gas-phase electron-impact dissociative ionization SiHF<sub>2</sub> + e⁻ → H⁺ + SiF<sub>2</sub> + 2e⁻ | PBE0-D3(BJ)//ωB97X-D3(BJ) (remark: not checked against measurements) | reaction threshold energy from thermochemistry at 0 K: 15.46 eV
tetragonal PbTiO<sub>3</sub>(001) film (space group P4mm) between two short-circuited RuO<sub>2</sub>-terminated SrRuO<sub>3</sub>(001) electrodes, 9 cation layers, PbO-terminated, cubic perovskite SrRuO<sub>3</sub> strained to match the film, abrupt interfaces, single domain | r2SCAN+rVV10 (remark: not checked against measurements; the film is so thin that its interfaces distort its middle) | P<sub>⊥</sub>(mid-film)/P<sub>⊥</sub>(bulk): 33 %
low-density amorphous InGaZnO<sub>4</sub> (4.75 g/cm³), Ga atom (bonded to 4 O; 2.38 Å from the defect) at interstitial H (charge -1; as a hydroxyl; nearest metals Ga at 2.4 Å, In at 2.5 Å, Zn at 2.7 Å, In at 2.9 Å and In at 3.0 Å) | HSE06 on r2SCAN geometries (remark: such values missed their lab check; a learned potential made the glass; metals trap two of the electrons, and in HSE06 such forms are almost never as stable as charge +1; the sign means little, as η is near 1) | ⁷¹Ga quadrupolar coupling constant C_Q: 20.4 MHz
an O vacancy near the interface of HfO2/SiO2 on Si(110), 1.6 Å into the amorphous SiO2 from interface 2, the first interface of SiO2 with HfO2, at a site bonded to 2 Si | r2SCAN meta-GGA (remark: one site in one model; a metastable level in HSE06; not converged with the cell's size; the same calculation in HSE06 missed its lab check) | thermodynamic transition level ε(+2/+1) relative to the Si valence band maximum: 0.16 eV
TiSi<sub>2</sub> (Fddd), free-standing 1.7 nm thick (001) film, thickness of 8 atomic layers, top surface covered by an ordered layer of adsorbed nitrogen at 5.1 atoms nm⁻², lattice parameters ordered a < b < c | RPBE on rescaled r2SCAN geometries (remark: functionals differ widely on its moments) | N(E<sub>F</sub>) per atom of the conductor: 0.520 states/(eV atom)
a-SiO<sub>2</sub> slab with 4.1 surface OH per nm², reaction OH* + MeSH → SMe* + H2O (MeSH = methanethiol), lateral cell area 1.45 nm², under 10 Pa of gas | transition-state theory on ωB97M-V//r2SCAN+rVV10 (remark: r2SCAN+rVV10 missed its lab check on sticking probabilities; one patch of a glass that a learned potential made; the adsorbed and transition states count from slightly different forms of the surface; the reference surface relaxed to a lower form; the slab has a lower form) | common logarithm of the net per-site reaction rate in s⁻¹ at 150 °C, competition from other reactions ignored: -16.5 | common logarithm of the net per-site reaction rate in s⁻¹ at 250 °C, competition from other reactions ignored: -13.5 | common logarithm of the net per-site reaction rate in s⁻¹ at 350 °C, competition from other reactions ignored: -11.4 | common logarithm of the net per-site reaction rate in s⁻¹ at 450 °C, competition from other reactions ignored: -9.8
amorphous Si3N4 with 4.3 NH2 and 4.3 NH per nm², reaction [C2H2N3]* + HfCp(NMe2)3 → NMe2* + [C2H2N3]Hf(C5H5)(NMe2)2 (HfCp(NMe2)3 = (cyclopentadienyl)tris(dimethylamido)hafnium) at a full inhibitor layer of 1,2,4-triazole (bound by triazole + NH2* → C2H2N3* + NH3; 3.4 per nm²), 1.16 nm² cell | HSE06-D3(BJ)//r2SCAN+rVV10 (remark: not checked against measurements; its edge-sharing tetrahedra may be unusually reactive; one patch of a glass that a learned potential made; the separated products may be too high; the slab has a lower form) | net reaction energy with reactants and products at infinite separation: -0.85 eV
0.25 ML O(hcp)/Ru(0001)-(2×2), C atom (in C6H5S; bonded to H and 2 C, and to Ru of the surface; C-C 1.44 to 1.45 Å, C-surface Ru 2.20 Å; one of 3 alike) of reacted PhSH (split into C6H5S (on O and Ru) and H (on Ru)), 0.99 nm⁻² coverage | r2SCAN ΔSCF on r2SCAN+rVV10 geometries (remark: not checked against measurements; other products may be lower) | core-level C 1s binding-energy shift (relative to C bonded to H and 2 C in gaseous PhSH, 1.39 and 1.39 Å from its heavy neighbours, after adding the adsorbate-free surface's work function): -1.28 eV | initial-state part of the C 1s shift (relative to C bonded to H and 2 C in gaseous PhSH, 1.39 and 1.39 Å from its heavy neighbours, after adding the adsorbate-free surface's work function): 1.48 eV | final-state (screening) part of the C 1s shift (relative to C bonded to H and 2 C in gaseous PhSH, 1.39 and 1.39 Å from its heavy neighbours, after adding the adsorbate-free surface's work function): -2.76 eV
gaseous Ir(cod)Cp, 10 Pa in 100 Pa of N2, cod: 1,5-cyclooctadiene | unimolecular rate theory on ωB97M(2)//PBE0-D3(BJ) (remark: the same calculation in ωB97M-V missed its lab check on main-group rates; faster routes may be missing) | log₁₀ k<sub>uni</sub>,tot (s⁻¹), upper bound for one-step decomposition at T = 100 °C: -36.6 | log₁₀ k<sub>uni</sub>,tot (s⁻¹), upper bound for one-step decomposition at T = 200 °C: -25.1 | log₁₀ k<sub>uni</sub>,tot (s⁻¹), upper bound for one-step decomposition at T = 300 °C: -17.7 | log₁₀ k<sub>uni</sub>,tot (s⁻¹), upper bound for one-step decomposition at T = 400 °C: -12.4 | minimum possible temperature for the overall single-step unimolecular decomposition rate to reach 0.01 s⁻¹: 750 °C
Si(100)-(2×1) surface with every surface dimer terminated by one H per atom, etch step (*Si)SiH3 + *Si-H → *Si-*Si + SiH4(g), where the two that stay were already bonded before the step (SiH4 leaving, with a neighbour's H; once the site has reacted with 2 H2), in-plane supercell area: 1.18 nm2 | HSE06-D3(BJ)//r2SCAN+rVV10 (remark: r2SCAN+rVV10 missed its lab check on barriers; a lower path may exist) | E<sub>act</sub>: 2.01 eV | reverse barrier from the adsorbed products: 0.31 eV
gaseous tris(dimethylamino)phosphine (P(NMe2)3), P atom (bonded to 3 N), isolated gas-phase molecule | HSE06 ΔSCF on r2SCAN+rVV10 geometries | P 2p3/2 core ionization energy (vacuum-level reference, calibrated using one measured peak): 136.49 eV | P 2p3/2 core-level shift with respect to P bound to 3 H atoms in gaseous PH<sub>3</sub>: -0.55 eV
interstitial Mo in OH-containing a-SiO<sub>2</sub> at one OH group per six Si, most stable site in each amorphous cell, cell-averaged | PBEsol on r2SCAN geometries (remark: not checked against measurements; the glass is a bond-switching model) | (+/0) defect level above the top of the valence band: 2.74 eV
ZrO<sub>2</sub>:Ba (Pca2₁, 3.12% cation-site substitution, 1.56% of O sites vacant for charge balance), film orientation (111), -2% biaxial strain, Zr<sub>31</sub>BaO<sub>63</sub> simulation cell, one quasi-random structure | r2SCAN+rVV10 | average Bader charge of Ba: 1.52 e | average Bader charge of Zr: 2.68 e | average Bader charge of O: -1.34 e
amorphous In-Ga-Zn oxide (In:Ga:Zn = 3:1:2), O atom (neighbours Ga at 1.88 Å (which has 5 O), In at 2.15 Å (6 O), In at 2.18 Å (5 O); 3.52 Å from the defect) at interstitial H (charge -1; as H on metal; nearest metals Zn at 1.8 Å, In at 1.9 Å, Zn at 2.5 Å, In at 2.7 Å and Ga at 3.3 Å) | LAK ΔSCF on r2SCAN geometries (remark: not checked against measurements; a learned potential made the glass; usually not the lowest form at this charge; includes a lasting rearrangement of the glass; without the cell's charged background, about 0.2 eV higher per unit of positive charge) | XPS chemical shift ΔE<sub>b</sub> of the O 1s level relative to its mean in the defect-free film: -0.23 eV
hexagonal La<sub>2</sub>O<sub>3</sub>, La vacancy defect, total magnetic moment 0 μB for q = -1 and 1 μB for q = -2, metastable configuration at q = -2 | HSE06 hybrid DFT (remark: a lower electronic state was found; one charge is never the lowest (negative U); the carrier changes its orbital on the way; one vibration describes it poorly; the host also self-traps holes; such barriers missed their lab check, and real ones can be far lower) | classical barrier for hole capture at charge state -2 (configuration-coordinate diagram): 0.09 eV | Marcus hole-capture barrier, q = -2: 0.06 eV
aqueous [Zr(C<sub>2</sub>H<sub>3</sub>O<sub>2</sub>)(OH)(H<sub>2</sub>O)<sub>6</sub>]²⁺ ion, dodecahedral, singlet, ligand bound by 1 carboxyl O; ligand, in any protonation state: acetate | B3LYP-D4/C-PCM with no outer waters | distance from the most positive H to its bonded O atom: 0.972 Å | zero-point vibrational energy (ZPVE): 562.4 kJ/mol | CN(Zr): 8
SiH<sub>3</sub>OH(a) → SiH<sub>2</sub>OH(a) + H(a) on the Mo(110) facet | harmonic transition-state theory on optB88-vdW//rev-vdW-DF2 (remark: the same calculation in rev-vdW-DF2 missed its lab check on barriers; it probably has a faster way to split) | log10 k<sub>f</sub>(200 °C) in s⁻¹: 11.2 | log10 k<sub>f</sub>(300 °C) in s⁻¹: 11.4 | log10 k<sub>f</sub>(400 °C) in s⁻¹: 11.5 | log10 of the backward rate constant in site⁻¹ s⁻¹ at 300 °C and unit coverages: 8.1 | log10 of the reactive sticking coefficient at 300 °C: 0.0
amorphous indium gallium zinc oxide with an atomic ratio of In:Ga:Zn = 1:1:4, O atom (bonded to 2 Ga and 1 Zn; 2.73 Å from the defect) at an O vacancy holding two H (charge 0; as two H on metals; the missing O was bonded to 2 Ga and 1 Zn; nearest metals Zn at 1.9 Å, Ga at 1.9 Å, Ga at 2.1 Å, Ga at 3.0 Å and Ga at 3.1 Å) | r2SCAN meta-GGA (remark: not checked against measurements; a learned potential made the glass; includes a lasting rearrangement of the glass; with the core hole its sign may differ) | O 1s binding energy shift without final-state effects, relative to the O average in the defect-free film: 0.20 eV | change in the atom's initial-state O 1s binding energy on introducing the defect: 0.25 eV
2H-WS<sub>2</sub> (P63/mmc) with a substitutional As_S density of 3.7×10²⁰ cm⁻³ (1% of the S sublattice), layered bulk, neutral dopants in a periodic supercell, undoped r2SCAN+rVV10 lattice parameters, without SOC | LAK on r2SCAN+rVV10 geometries (remark: the same calculation in HSE06 missed its lab check) | calculated carrier-induced bandgap shift at matched hole density (undoped host, uniform neutralising background): 0.002 eV | optical effective mass m*<sub>opt</sub> of the dopant-free host with as many holes and a uniform neutralizing background: 0.693 m_e | unscreened intraband plasma energy ħω_p of the undoped host cell charged with an equal number of holes in jellium: 0.856 eV
bare Ru(0001) surface versus a methylated amorphous SiO<sub>2</sub> surface used to model SiOCH, with 2.8 Si-CH<sub>3</sub> and 1.4 OH per nm², initial uptake of bis(ethylcyclopentadienyl)ruthenium after the inhibitor thiophene (100 Pa; a full layer wherever it stays), 10 Pa precursor partial pressure | transition-state theory on optB88-vdW//r2SCAN+rVV10 (no better than guessing on published processes) (remark: r2SCAN+rVV10 missed its lab check on sticking probabilities; first steps on ideal surfaces, not a film's selectivity; one patch of a glass that a learned potential made; the slab may have a lower form; this approach missed its lab check on selectivity; uptake on Ru(0001) is rough; uptake on SiOCH may be too high) | log10 of the ratio of the uptake rate on Ru(0001) to that on SiOCH at 250 °C: 10.5 | log10 of the ratio of the uptake rate on Ru(0001) to that on SiOCH at 350 °C: 8.0
gaseous CHF2I, name: difluoroiodomethane | ωB97M-V//ωB97X-D3(BJ) (remark: not checked against measurements) | adiabatic electron affinity (AEA) with the anion as a loose complex of fragments: 1.15 eV
a-In-Zn-O (In:Zn = 1:3) containing an H_i defect, sample average, E<sub>F</sub> set to the CBM, μ = ½E(H<sub>2</sub>) | r2SCAN meta-GGA (remark: a learned potential made the glass; not checked against measurements) | formation energy of the most favorable site in the +1 charge state: -1.51 eV | formation energy at the energetically preferred site for net charge -1, taking only the hydride form for the -1 state: 1.17 eV
a-Al<sub>2</sub>O<sub>3</sub> slab with 7.2 surface OH per nm², reaction [C6H6N]* + Mo(MeCp)(CO)2(NO) → [C6H6N]Mo(MeCp)(CO)(NO)* + CO (Mo(MeCp)(CO)2(NO) = dicarbonyl(methylcyclopentadienyl)(nitrosyl)molybdenum) at a full inhibitor layer of aniline (bound by aniline + OH* → C6H6N* + H2O; 4.5 per nm²), lateral cell area 1.11 nm², under 10 Pa of gas | transition-state theory on rev-vdW-DF2//r2SCAN+rVV10 (remark: not checked against measurements; from a constrained structure, not a true saddle; one patch of a glass that a learned potential made; the slab has a lower form; with estimated vibrations) | Arrhenius E<sub>a</sub> of the reaction from the adsorbed state at 250 °C: 4.91 eV | log10[k(250 °C)/s⁻¹] for the adsorbed precursor state reacting: -36.0 | log10 of the reactive sticking coefficient at 250 °C: -49.9
the reaction cyclo[CH(SiI2)CHCHCHCH]* → cyclo[CH(SiI)CHCHCHCH]* + I* on Si-terminated PtSi(011) (axes b < a < c) | rev-vdW-DF2 (remark: this method missed its lab check) | activation energy (E<sub>a</sub>) relative to the adsorbed reactant state: 0.41 eV
aqueous Si–N bond cleavage by HF at a SiH-NH corner site of the Si<sub>4</sub>(NH)<sub>6</sub> cage model of silicon nitride (other corners H-terminated), adduct-free direct alternative to the lowest reaction path identified, at 1 M etchant with 3 more explicit waters | PBE0-D3(BJ)/SMD//B3LYP-D4 (remark: this method missed its lab check; the vibrations don't confirm a saddle; ωB97M-V's Si-N barriers are far below those from measured etch rates) | effective activation Gibbs energy at 25 °C (maximum rise above the lowest preceding minimum, reactants included): 19.9 kJ/mol
elementary step WCl<sub>5</sub>* + Si* → WCl<sub>4</sub>* + SiCl* on W(110) | optB88-vdW//rev-vdW-DF2 (remark: the same calculation in rev-vdW-DF2 missed its lab check; a lower minimum lies just before the saddle; only an estimate, as no saddle converged) | activation barrier with respect to the separately adsorbed reactants: 0.76 eV
Cl⁻ production by DEA to gas-phase WH<sub>2</sub>Cl<sub>4</sub> with WH<sub>2</sub>Cl<sub>3</sub> as the neutral fragment | CCSD(T)//ωB97X-D3(BJ) (remark: not checked against measurements; a structure keeps a stray imaginary mode) | reaction threshold energy from thermochemistry at 0 K: -0.86 eV
ordered Ge<sub>0.25</sub>Si<sub>0.75</sub> (P-4m2), Si-site Pd, ordered alloy, Wyckoff 1c, site NN: 4 Si, d<sub>avg</sub> = 2.36 Å | G0W0@r2SCAN + r2SCAN relaxation energies (remark: less sure for a partly filled d or f shell; not converged with the cell's size; not checked against measurements) | (+/0) defect level above the top of the valence band: 0.32 eV | (0/-) defect level above the top of the valence band: 0.72 eV
Heusler Rh2CuSn (Fm-3m), r2SCAN structure | r2SCAN with spin–orbit coupling + Boltzmann transport with a constant mean free path (remark: the same calculation in r2SCAN missed its lab check) | n<sub>H</sub>(295 K) from the magnitude of the mean Hall coefficient: 1.46 ×10²² cm⁻³ | Hall mobility at 295 K normalized to a 1 nm mean free path: 3.15 cm² V⁻¹ s⁻¹
amorphous Ga-Zn oxide (Ga:Zn = 5:1), O vacancy holding one H (charge 0; as H on metal; the missing O was bonded to 3 Ga and 1 Zn; nearest metals Ga at 1.6 Å, Ga at 1.9 Å, Ga at 2.3 Å, Zn at 2.7 Å and Ga at 3.4 Å) | LAK on r2SCAN geometries (remark: not checked against measurements; a learned potential made the glass; this form is never the stable one in HSE06) | RMS field spread σ<sub>B</sub> of the whole In, Ga and H EPR hyperfine pattern about its center of gravity: 91.9 mT | rms EPR linewidth ΔB<sub>rms</sub> (whole pattern, In, Ga and H hyperfine structure, top-contributing nucleus left out): 26.8 mT | participation ratio P of the spin distribution (~170-atom cell, whole cell = 1): 0.038
interstitial molecular O<sub>2</sub> in amorphous In-Ga-Zn-O with In:Ga:Zn of 2:1:2, at a site beside a void where it rests at charge 0 as a triplet O2 molecule, with O bonded to Zn at 2.35 Å, and O bonded to In at 2.56 Å, Fermi level at the conduction band minimum, against O2 gas | HSE06 (relaxed in HSE06) (remark: a learned potential made the glass; not checked against measurements, and a related check on crystals missed; without dispersion; one site in one model) | defect formation energy E^f[X^q] for q = 0: 1.38 eV | defect formation energy E^f[X^q] for q = -1: 0.78 eV | defect formation energy E^f[X^q] for q = -2: 0.34 eV
gas-phase electron-impact dissociative ionization SiHClI + e⁻ → Cl⁺ + SiHI + 2e⁻ | CCSD(T)//ωB97X-D3(BJ) (remark: not checked against measurements) | reaction threshold energy from thermochemistry at 0 K: 16.15 eV